Computed values

formula & case & theory & remark & isotropic ¹³C hyperfine coupling a [MHz] & axial ¹³C hyperfine coupling b (A∥ = a + 2b) [MHz] \\
\hline
4H-carborundum & vacancy–oxygen complex ($\mathrm{V_{Si}}$–$\mathrm{O_{i}}$), 4H polytype, charge +1, spin 1/2, on the hexagonal site of Si, about Cs symmetry, nucleus: C with 3 Si at 1.84 Å, with the most spin & r2SCAN on HSE06 geometries & a lower, rearranged state exists; in a test radical the isotropic part was over 25% off the all-electron value & 146 & 63.6 \\